Formula  Symmetry  Case  Method  Remark  Average electron effective mass [mₑ]
LaYSc2O6  Fm-3m  on the lattice of LaYAl2O6  PBEsol  -  0.46
AgAl5Se8  F-43m  under biaxial strain of -4.5% in the (001) plane  mBJ  -  0.25
LaLu2O6Y  Pm  -1% strain applied along the [100] axis  r2SCAN  -  0.66
B3N2P  Imm2  -  PBE  -  0.33
Mg5ZnO6  P31m  +3% biaxial strain in the (10-10) plane, other dimensions held  r2SCAN  -  0.34
ordered GaSbS1.5TeSe0.5  -  sheet  PBEsol  doubtful  0.75
ordered CdSe0.5S0.5  P-4m2  -1% strain applied along the [100] axis  PBE+D3(BJ)  -  0.09
rock-salt BrNa  -  4.5 GPa  PBEsol  -  0.29
Pt2S2SeSnTe3  -  sheet, -1.2% uniaxial strain along the shortest lattice vector  vdW-DF-cx  -  0.86
Cs2Se  P63/mmc  2 GPa  rVV10  -  0.31
Ge2Zr3O10  R-3m  at 2 GPa  PW91  -  1.16
SnGe2N4  Imma  +1% biaxial strain in the (001) plane  LDA  -  0.15
NaCl-type BrRb  -  4 GPa  revTPSS  -  0.36
ordered Sn1.5Ge1.5N4  P-6  -  PBEsol  -  0.16
orthorhombic MgN2Si  -  +2.25% [010]/[001] shear strain  LDA  -  0.38
ordered WSSe0.75Te0.25  Pm  -  rev-vdW-DF2  doubtful  0.49